First-principles data

H-covered, 2×2-reconstructed GaP(001) surface, neutral Se atom on P's site, one hydrogen bonded to each dimer, in-plane cell area 1.18 nm² by r2SCAN+rVV10 (remark: this method missed its lab check) => segregation energy E(atomic layer 3) − E(atomic layer 9) -0.21 eV, layer-9-to-layer-5 segregation energy, counting atomic layers (negative means favourable) -0.05 eV, E_seg (atomic layer 9 → 7, negative = favorable) -0.06 eV